CaPd3Zn2 (P6/mmm) | r2SCAN meta-GGA | density of states at the Fermi level 0.29 per eV per atom
V3S4 (C2/m) | r2SCAN meta-GGA | density of states at the Fermi level 0.071 per eV per atom
Nb$_3$Rh$_2$Ir$_3$ (Immm) | r2SCAN meta-GGA | density of states at the Fermi level 0.74 per eV per atom
HfNbSi2 (Pmc21) | r2SCAN meta-GGA | density of states at the Fermi level 0.42 per eV per atom
Ag$_2$GeP$_2$ (I$\bar{4}$2d) | r2SCAN meta-GGA | density of states at the Fermi level 0.005 per eV per atom
SrRh2P4 (I4/mmm) | r2SCAN meta-GGA | density of states at the Fermi level 0.36 per eV per atom
TiMnCoGa (Pmmm) | r2SCAN meta-GGA | density of states at the Fermi level 0.27 per eV per atom
Sc$_4$Ge$_2$O (I4/mmm) | r2SCAN meta-GGA | density of states at the Fermi level 0.40 per eV per atom
Hf2Pd4Au3 (C2/m) | r2SCAN meta-GGA | density of states at the Fermi level 0.40 per eV per atom
Sr$_3$RhGa$_3$ (C2/m) | r2SCAN meta-GGA | density of states at the Fermi level 0.72 per eV per atom
Sr$_2$RhZn$_3$Ga$_4$ (P$\bar{4}$m2) | r2SCAN meta-GGA | density of states at the Fermi level 0.44 per eV per atom
MgRhZn$_6$ (P6/mmm) | r2SCAN meta-GGA | density of states at the Fermi level 0.36 per eV per atom
CaNiPt$_3$B (Cmmm) | r2SCAN meta-GGA | density of states at the Fermi level 0.47 per eV per atom
Fe$_3$Rh$_4$Zn (R$\bar{3}$m) | r2SCAN meta-GGA | density of states at the Fermi level 0.31 per eV per atom
ZrTa$_2$Ru (Immm) | r2SCAN meta-GGA | density of states at the Fermi level 0.48 per eV per atom
BaFe$_2$P$_2$ (I4/mmm) | r2SCAN meta-GGA | density of states at the Fermi level 0.13 per eV per atom
CaAu$_2$Bi (Fm$\bar{3}$m) | r2SCAN meta-GGA | density of states at the Fermi level 0.50 per eV per atom
Mg6Pd2Bi (Immm) | r2SCAN meta-GGA | density of states at the Fermi level 0.36 per eV per atom
NbIn (I4/mmm) | r2SCAN meta-GGA | density of states at the Fermi level 0.74 per eV per atom
Sr$_3$LaMn$_4$O$_{10}$ (Pm) | r²SCAN+U | density of states at the Fermi level 0.076 per eV per atom
HfPd$_8$In$_2$ (C2/m) | r2SCAN meta-GGA | density of states at the Fermi level 0.44 per eV per atom
Ba$_7$SbSe$_5$ (Cmcm) | r²SCAN+rVV10 | density of states at the Fermi level 0.13 per eV per atom
Hf$_3$Mn$_2$Ga$_6$ (Pmmn) | r2SCAN meta-GGA | density of states at the Fermi level 0.49 per eV per atom
Ag2NiO4P (Pmn21) | r²SCAN+U | density of states at the Fermi level 0.093 per eV per atom
LaPdCuAs$_2$ (I$\bar{4}$m2) | r2SCAN meta-GGA | density of states at the Fermi level 0.48 per eV per atom
Ba2LuReO6 (Fm-3m) | r2SCAN meta-GGA | density of states at the Fermi level 0.43 per eV per atom
Mn$_5$Al (Cmmm) | r2SCAN meta-GGA | density of states at the Fermi level 0.63 per eV per atom
Ni$_2$PtSn (Fm$\bar{3}$m) | r2SCAN meta-GGA | density of states at the Fermi level 0.55 per eV per atom
CaPdSn3 (I4mm) | r2SCAN meta-GGA | density of states at the Fermi level 0.29 per eV per atom
Ca$_8$Au$_2$In (C2/m) | r2SCAN meta-GGA | density of states at the Fermi level 0.58 per eV per atom
MnZn$_3$Ga (C2/c) | r2SCAN meta-GGA | density of states at the Fermi level 0.37 per eV per atom
SrNiIrB$_2$ (I$\bar{4}$m2) | r2SCAN meta-GGA | density of states at the Fermi level 0.33 per eV per atom